First-principles data

compound, system, theory, remark, result
α-Al₂O₃ with a hydroxylated (0001) facet carrying terminal OH at 5.1 nm⁻² and bridged OH at 5.1 nm⁻², "surface Al atom (bonded to 4 O, and to N of the adsorbate; 1.6 Å below the adsorbate-free surface's top heavy atom) beside intact adsorbed pyridine, adsorbate coverage of 0.73 per nm²", PBEsol ΔSCF on r²SCAN+rVV10 geometries, a bond of the surface opens, core-level Al 2p3/2 binding-energy shift (relative to the substrate's own line) 0.41 eV
α-cristobalite SiO2(101) with 4.9 single silanols per nm², "Al atom (bonded to 3 O, and to O of the surface) of intact adsorbed Al(OEt)3, coverage 0.61 per nm²", PBEsol ΔSCF on r²SCAN+rVV10 geometries, not checked against measurements, core-level Al 2p3/2 binding-energy shift (relative to Al bonded to 3 O in gaseous Al(OEt)3) -0.43 eV
(101̄0) surface of AlN with one NH₂ group bound to each outermost aluminum atom and one hydrogen atom to each outermost nitrogen atom, "Al atom (bonded to 3 C, and to N of the surface) of intact adsorbed AlMe3, adsorbate coverage of 1.08 per nm²", r²SCAN ΔSCF on r²SCAN+rVV10 geometries, "its lab check passed, but had no case like this", core-level Al 2p3/2 binding-energy shift (relative to the substrate's own line) -1.19 eV; initial-state part of the Al 2p3/2 shift (relative to the substrate's own line) -1.67 eV; final-state (screening) part of the Al 2p3/2 shift (relative to the substrate's own line) 0.48 eV
"clean (010) face of orthorhombic NiSi (Pnma, shortest axis b)", "Al atom (bonded to 2 C, and to Si of the surface) of intact adsorbed AlHMe2, adsorbate coverage of 0.89 per nm²", r²SCAN ΔSCF on r²SCAN+rVV10 geometries, "not checked against measurements; the thin slab distorts; the surface is metastable, as it has a lower form; partly dissociated, with a bond stretched by over 18%; at best metastable, as a reacted form is lower", "core-level Al 2p3/2 binding-energy shift (relative to Al bonded to H and 2 C in gaseous AlHMe2, after adding the adsorbate-free surface's work function) -2.53 eV; initial-state part of the Al 2p3/2 shift (relative to Al bonded to H and 2 C in gaseous AlHMe2, after adding the adsorbate-free surface's work function) 0.50 eV; final-state (screening) part of the Al 2p3/2 shift (relative to Al bonded to H and 2 C in gaseous AlHMe2, after adding the adsorbate-free surface's work function) -3.03 eV"
a-Ta₂O₅ functionalized with OH at 4.7 groups/nm², "Al atom (in AlCl2; bonded to 2 Cl, and to 3 O of the surface) of the adsorbed product of the step O-H* + AlCl3 → O-AlCl2* + HCl, adsorbate coverage of 0.79 per nm²", HSE06 ΔSCF on r²SCAN+rVV10 geometries, "not checked against measurements; one small patch, and a learned potential made the glass; the surface is metastable, as it has a lower form; the product may have lower forms", core-level Al 2p3/2 binding-energy shift (relative to Al bonded to 3 Cl in gaseous AlCl3) -3.44 eV
"bare cubic TaN(100), distorted", "Al atom (bonded to O and 2 C, and to N of the surface) of intact adsorbed AlMe2(OiPr), coverage 0.65 per nm²", PBEsol ΔSCF on r²SCAN+rVV10 geometries, "not checked against measurements; the thin slab distorts; the surface is metastable, as it has a lower form; the slab is probably too thin, so it may be 0.4 eV off", "core-level Al 2p3/2 binding-energy shift (relative to Al bonded to O and 2 C in gaseous AlMe2(OiPr), after adding the adsorbate-free surface's work function) -2.01 eV"
hexagonal La₂O₃(0001) hydroxylated to 10.0 OH groups/nm², "Al atom (in C2H6AlO; bonded to O and C, and to 2 O of the surface) of the adsorbed product of the step O-AlEt2* + H2O → O-AlEt(OH)* + C2H6 (earlier: AlEt3 monomer binds at O-H and loses Et as C2H6), adsorbate coverage of 0.83 per nm²", HSE06 ΔSCF on r²SCAN+rVV10 geometries, "not checked against measurements; one of several forms of this termination; the surface is metastable, as it has a lower form; the product may have lower forms; a little less sure, as it converged slowly", core-level Al 2p3/2 binding-energy shift (relative to Al bonded to 3 C in gaseous AlEt3) -1.99 eV
bare (100) face of TiN, "Al atom (in C2H6Al; bonded to 2 C, and to N and Ti of the surface) of the adsorbed product of the step AlMe3 → AlMe2* + Me*, adsorbate coverage of 0.86 per nm²", PBEsol ΔSCF on r²SCAN+rVV10 geometries, not checked against measurements; the program warned about the relaxation's electronic state; the product may have lower forms, "core-level Al 2p3/2 binding-energy shift (relative to Al bonded to 3 C in gaseous AlMe3, after adding the adsorbate-free surface's work function) -3.84 eV"
"hydroxylated monoclinic ZrO2(-111), with 4.5 bridging OH per nm²", "Al atom (bonded to 2 C and Cl, and to 2 O of the surface) of intact adsorbed AlMe2Cl, coverage 0.75 per nm²", HSE06 ΔSCF on r²SCAN+rVV10 geometries, "not checked against measurements; partly dissociated, with a bond stretched by over 18%; a bond of the surface opens", core-level Al 2p3/2 binding-energy shift (relative to Al bonded to 2 C and Cl in gaseous AlMe2Cl) -2.73 eV
"dimerized Si(100) (2×1) fully covered by OH/H pairs, one per dimer, with the OH groups in line along one side of the row", "Al atom (bonded to C and 2 Cl, and to O of the surface) of intact adsorbed AlMeCl2, adsorbate coverage of 0.85 per nm²", r²SCAN ΔSCF on r²SCAN+rVV10 geometries, "not checked against measurements; the surface is metastable, as it has a lower form", core-level Al 2p3/2 binding-energy shift (relative to Al bonded to C and 2 Cl in gaseous AlMeCl2) -2.67 eV; initial-state part of the Al 2p3/2 shift (relative to Al bonded to C and 2 Cl in gaseous AlMeCl2) -1.21 eV; final-state (screening) part of the Al 2p3/2 shift (relative to Al bonded to C and 2 Cl in gaseous AlMeCl2) -1.46 eV
bare (111)-oriented aluminum surface, "Al atom (bonded to O and 2 C) of intact adsorbed AlMe2(OiPr), adsorbate coverage of 0.91 per nm²", r²SCAN ΔSCF on r²SCAN+rVV10 geometries, not checked against measurements, "core-level Al 2p3/2 binding-energy shift (relative to Al bonded to O and 2 C in gaseous AlMe2(OiPr), after adding the adsorbate-free surface's work function) -2.42 eV; initial-state part of the Al 2p3/2 shift (relative to Al bonded to O and 2 C in gaseous AlMe2(OiPr), after adding the adsorbate-free surface's work function) 0.46 eV; final-state (screening) part of the Al 2p3/2 shift (relative to Al bonded to O and 2 C in gaseous AlMe2(OiPr), after adding the adsorbate-free surface's work function) -2.88 eV"
hydroxylated anatase TiO₂(001) surface (4.7 terminal OH/nm²), "Al atom (bonded to 2 C and Cl, and to O of the surface) of intact adsorbed AlMe2Cl, adsorbate coverage of 0.78 per nm²", PBEsol ΔSCF on r²SCAN+rVV10 geometries, "not checked against measurements; the real surface's full reconstruction is left out; at best metastable, as a reacted form is lower", core-level Al 2p3/2 binding-energy shift (relative to Al bonded to 2 C and Cl in gaseous AlMe2Cl) -2.15 eV
"HfO₂ (amorphous, 6.7 surface F per nm²)", "Al atom (bonded to 3 C, and to O of the surface) of intact adsorbed AlMe3, adsorbate coverage of 0.84 per nm²", HSE06 ΔSCF on r²SCAN+rVV10 geometries, "not checked against measurements; one small patch, and a learned potential made the glass; the surface is metastable, as it has a lower form", core-level Al 2p3/2 binding-energy shift (relative to Al bonded to 3 C in gaseous AlMe3) -1.07 eV